We ran PBEsol on the (11-20) surface of Mg2Ag3In [P-3m1] (9.4 Å film) and found that its work function φ is 4.12 eV.
We ran HLE16 on the (010) surface of MgCu2In2S5 [Cm] (5.9 Å film) and found that its work function φ is 5.78 eV.
We ran PBEsol on the (101) surface of Ba4SnP [P4/mmm] (13.7 Å film) and found that its work function φ is 1.79 eV.
When a (100)-oriented surface of CaMgGa₃ intermetallic [I4̄m2] (8.5 Å film) is calculated with r2SCAN, the work function φ is 3.74 eV.